ωB97M-V//r2SCAN+rVV10 predicts that the reaction O-H* + HfCl4 → O-HfCl3* + HCl at a full inhibitor layer of phenylphosphonic acid (bound by PhPO3H2 + OH* → PC6H5O3* + H* + H2O; 3.3 per nm²) on amorphous HfO₂ with 6.7 OH/nm² (1.19 nm² surface unit cell) (remark: not checked against measurements; one patch of a glass that a learned potential made) has a ΔE, separated reactants → adsorbed products of -0.89 eV and an energy of the separated products relative to the separated reactants of -1.21 eV. rev-vdW-DF2//r2SCAN+rVV10 gives the reaction Ru(tmm)(CO)3 → Ru(tmm)(CO)2* + CO (Ru(tmm)(CO)3 = tricarbonyl(trimethylenemethane)ruthenium) at a full inhibitor layer of pinacolborane (bound by HBpin + H* → BC6H12O2* + H2; 1.7 per nm²), less one molecule per cell, on amorphous Si3N4 with 4.3 NH2 and 4.3 NH per nm² (1.16 nm² cell) (remark: not checked against measurements; its edge-sharing tetrahedra may be unusually reactive; one patch of a glass that a learned potential made; the slab has a lower form) a ΔE, separated reactants → adsorbed products of 0.14 eV and an energy of the separated products relative to the separated reactants of 0.46 eV. rev-vdW-DF2//r2SCAN+rVV10 gives the reaction Ru(acac)3 → C15H20O6Ru* + H* (by C-H scission; Ru(acac)3 = tris(acetylacetonato)ruthenium) at a full inhibitor layer of bis(dimethylamino)dimethylsilane (bound by SiMe2(NMe2)2 → SiC6H17N2* + ½ H2; 1.9 per nm²), less one molecule per cell, on bare ruthenium(0001) (1.57 nm² surface unit cell) (remark: not checked against measurements) a ΔE, separated reactants → adsorbed products of -1.89 eV. rev-vdW-DF2//r2SCAN+rVV10 gives the reaction HfCl4 → HfCl3* + Cl* on Ge(100)-(2×1):H with one H per dimer atom (1.28 nm² surface unit cell) (remark: not checked against measurements) a ΔE, separated reactants → adsorbed products of 0.68 eV. rev-vdW-DF2//r2SCAN+rVV10 gives the reaction Si-H* + HfCp(NMe2)3 → Si-NMe2* + HfH(C5H5)(NMe2)2 (HfCp(NMe2)3 = (cyclopentadienyl)tris(dimethylamido)hafnium) on α-cristobalite SiO2(101) with 4.9 Si-H per nm² (1.63 nm² cell) (remark: not checked against measurements) a ΔE, separated reactants → adsorbed products of 0.18 eV, an energy of the separated products relative to the separated reactants of 0.16 eV and a byproduct desorption energy, E_des of -0.02 eV. optB88-vdW//r2SCAN+rVV10 gives the reaction Ru(EtCp)2 → C14H17Ru* + H* (by C-H scission, on the surface's metal atoms; Ru(EtCp)2 = bis(ethylcyclopentadienyl)ruthenium) at a full inhibitor layer of benzaldehyde (bound by benzaldehyde → benzaldehyde*; 2.2 per nm²) on bare TiN(100) (1.78 nm² cell) (remark: not checked against measurements; other bonds change too) a ΔE, separated reactants → adsorbed products of 0.54 eV. r2SCAN+rVV10 gives the reaction Ru(C6H6)(chd) → Ru(chd)* + C6H6* (Ru(C6H6)(chd) = (benzene)(1,3-cyclohexadiene)ruthenium) on bare copper(111) (0.88 nm² surface unit cell) (remark: not checked against measurements) a ΔE, separated reactants → adsorbed products of -0.97 eV. rev-vdW-DF2//r2SCAN+rVV10 gives the reaction Hf(MeCp)2Me2 → Hf(MeCp)Me2* + MeCp* (Hf(MeCp)2Me2 = dimethylbis(methylcyclopentadienyl)hafnium) on bare molybdenum(110) (1.12 nm² surface unit cell) (remark: not checked against measurements) an energy change from isolated reactants to adsorbed products, surface annealed of -2.94 eV.